Computed values

- a-InGaZnO4 obtained at a quenching rate of 270 K ps⁻¹, O atom (bonded to 2 Ga and 2 Zn; 3.72 Å from the defect) at an O vacancy (charge 0; the missing O was bonded to 2 In, 1 Ga and 1 Zn; nearest metals Ga at 1.5 Å, Zn at 2.2 Å, In at 2.3 Å, In at 2.8 Å and Ga at 3.3 Å): HSE06 on r2SCAN geometries (remark: such values missed their lab check; a learned potential made the glass) quadrupole coupling C_Q of ¹⁷O 2.73 MHz